DFT results

PBEsol on r²SCAN+rVV10 geometries run on shorted MIM capacitor with a wurtzite Al0.67Sc0.33N(0001) dielectric and Mo(110) electrodes, 8 cation planes thick, ordered alloy with zigzag chains of the rarer cation, bcc Mo strained to fit the film, abrupt single-domain model, with Al in place of the metal of the electrode's first plane at its top interface, polarized toward the top interface (remark: not checked against measurements; an electrode reconstructed) finished: ΔΦ_Bn at the top interface vs. the unmodified interface = -0.08 eV
r²SCAN+rVV10 run on shorted thin-film capacitor of wurtzite-structured Al0.67Sc0.33N(0001) with Ti-terminated TiN(111) as top and bottom electrodes, 8 cation monolayers, minority cation in zigzag chains, rock-salt TiN adapted to the film's in-plane lattice, sharp single-domain model, top contact with its interfacial metal plane replaced by Ru, polarization pointing from the top interface toward the bottom (remark: not checked against measurements; the electrode is strained by up to 5.6%; an electrode reconstructed) finished: ΔΦ_Bn at the top interface vs. the unmodified interface = 0.95 eV
RPBE on r²SCAN+rVV10 geometries run on a shorted capacitor of polar (Pca21) Hf0.5Zr0.5O2 (001) between W(110) electrodes, 8 cation planes thick, ordered alloy, bcc W strained to fit the film, abrupt single-domain model, polarization counted from cubic fluorite, with Ta in place of the metal of the electrode's first plane at its top interface, polarized toward the top interface (remark: not checked against measurements) finished: ΔΦ_Bn at the top interface vs. the unmodified interface = -0.56 eV
r²SCAN+rVV10 run on MFM capacitor at V = 0 (film: Pca21 Hf0.5Zr0.5O2 (111), both electrodes: Ru (0001)), film 6 cation planes thick, ordered alloying, hcp Ru at the film's in-plane lattice constant, sharp monodomain, cubic fluorite reference for P, Nb monolayer substituting the top electrode's film-side first plane, polarization pointing from the bottom interface toward the top (remark: not checked against measurements; the film became distorted at an interface) finished: ΔΦ_Bn at the top interface vs. the unmodified interface = -0.81 eV
RPBE on r²SCAN+rVV10 geometries run on shorted MIM capacitor with a wurtzite Al0.67Sc0.33N(0001) dielectric and Pt(111) electrodes, N = 8 cation planes, ordered alloy, minority cation in zigzag chains, fcc Pt strained to the film, abrupt monodomain model, Al monolayer substituted for the interfacial electrode plane at the top, polarization directed toward the bottom interface (remark: not checked against measurements; an electrode reconstructed) finished: ΔΦ_Bn at the top interface vs. the unmodified interface = 0.26 eV